Calculated properties

Crystal & Space group & System & Theory & Result \\
\hline
ordered SnS0.5Se0.5 & - & two-dimensional (2D) nanosheet, constrained to the Ge2SSe lattice & r²SCAN & electron affinity 3.16 eV \\
TiSiO4 & Cmmm & - & GGA-PBEsol & hole mass (harmonic mean over directions) 1.838 m_e \\
ordered PtNiGe0.5Si1.5 & Pm & +2.4% axial strain in the [001] direction & GGA-PBE & density of states within about 0.2 eV of the Fermi level 0.292 states/eV per atom; energy relative to the unstrained cell 4.090 meV/atom; uniaxial stress, positive in tension 3.815 GPa \\
HfAs & Fm-3m & - & r²SCAN & elastic constant C44 39.21 GPa; Poisson's ratio (Hill average) 0.285; longitudinal speed of sound in a polycrystal 4.620 km/s; transverse speed of sound in a polycrystal 2.535 km/s; elastic Debye temperature 312.1 K \\